Calculated properties

| formula | symmetry | case | theory | remark | result |
|---|---|---|---|---|---|
| AsSeCl | P63mc | free-standing 2D crystal, 1 layer | r²SCAN+D4 | - | formation energy -0.37 eV/atom |
| (110) LaY3In2 surface | Pmc21 | 4.7 Å film | HSE06 hybrid DFT | - | work function 3.41 eV |
| (010) V2CuGa surface | P21/m | 4.7 Å film | HISS | doubtful: it includes the strain energy of another functional's geometry | surface energy 2.16 J/m2 |
| Sc3Rh4Ga | R-3m | - | MS1 | - | density of states within about 0.4 eV of the Fermi level 0.268 states/eV per atom |
| (110) Hf2MoRu surface | P4/mmm | 6.8 Å film | HSEsol | - | work function 4.40 eV |
| K2Li2PbO4 | C2/m | neutral K interstitial, 27-atom cell | HSE06 hybrid DFT | - | computed widest gap near the Fermi level 2.399 eV; computed gap between filled and empty levels 0.000 eV |
| Sr2Au3AgGa4 | P-4m2 | neutral missing Au atom (5-fold site), 30-atom cell | DFT (PBEsol) | - | density of states within about 0.4 eV of the Fermi level 0.463 states/eV per atom |
| Ga6P5Sb | P3m1 | In substituting for Ga (site 2 of 6), 1 in 24 | HSE06 hybrid DFT | - | computed widest gap near the Fermi level 0.343 eV; computed gap between filled and empty levels 0.343 eV |